First-principles data

crystal, space group, system, functional, remark, result
tetragonal ordered Nb2W2.5Mo0.5(101) slab, "P4/mmm, No. 123", film thickness 12.5 Å, optPBE-vdW, -, work function 3.9 eV
CsCl-type NiAl, -, -, HSE03, -, density of states within about 0.4 eV of the Fermi level 0.303 states/eV per atom
hexagonal ZrTa2AlC2, "P63/mmc, No. 194", "neutral aluminum vacancy, supercell of 48 atoms", HSE06 hybrid DFT, "doubtful: the average over energy may be far from the value at the Fermi level itself, and can even change the other way", density of states within about 0.4 eV of the Fermi level 0.267 states/eV per atom
VW7Mo4Pd4, I4mm, -, r²SCAN+SOC, doubtful: it includes the strain energy of another functional's geometry, energy of mixing from V2MoPd and W2MoPd in the P4/nmm structure 6.459 meV/atom